Simulation summary

V2In2N (space group R-3m) by r²SCAN+D3(BJ)-ATM -> ΔHf -0.5 eV atom⁻¹
Zr2HfCN2 (space group Imm2) by r²SCAN+rVV10 -> ΔHf -1.8 eV atom⁻¹
Pt2AsP3 (space group P21) by PET-OMAD-S (machine-learned potential) -> ΔHf -0.7 eV atom⁻¹
YRuAl (space group P-6m2) by PET-OMAD-S (machine-learned potential) -> ΔHf -0.4 eV atom⁻¹
Pb2Tl2S3 (space group C2/m) by PBEsol -> ΔHf -0.4 eV atom⁻¹
Al4AsBi3 (space group Pmm2) by N12 -> ΔHf 0.1 eV atom⁻¹
Mo2S2SeTe (space group P3m1) by r²SCAN+rVV10 -> ΔHf -0.5 eV atom⁻¹
SnCs2Cl4IBr (space group I4mm) by PBEsol+D3(BJ)-ATM -> ΔHf -1.6 eV atom⁻¹
Zn2MgSe3 (space group P3m1) by HSE06 (remark: doubtful: it includes the strain energy of another functional's geometry) -> ΔHf -1.0 eV atom⁻¹
Ruddlesden-Popper Fe2Sr3O6 by r2SCAN (remark: not the ground state) -> ΔHf -2.5 eV atom⁻¹ [measured: formation enthalpy = -684.6 kcal/mol (298 K)]
BiPtEr (space group F-43m) by PBEsol -> ΔHf -1.0 eV atom⁻¹
Al3PtNbTi (space group Amm2) by LDA (remark: doubtful: it includes the strain energy of another functional's geometry) -> ΔHf -0.6 eV atom⁻¹
PbSr3Se4 (space group Pmmm) by r2SCAN -> ΔHf -2.0 eV atom⁻¹
HgCd5S2Te4 (space group P3m1) by PBEsol -> ΔHf -0.4 eV atom⁻¹
SnLiKS2 (space group C2/m) by PBEsol -> ΔHf -1.0 eV atom⁻¹
ditin trisulfide (Sn2S3) (space group C2/m) by rVV10 (remark: doubtful: it relaxed to a cell whose proportions differ from the given one's by over 8%) -> ΔHf -0.5 eV atom⁻¹ [measured: Sn2S3 (Pnma): formation enthalpy = -63 kcal/mol (298 K)]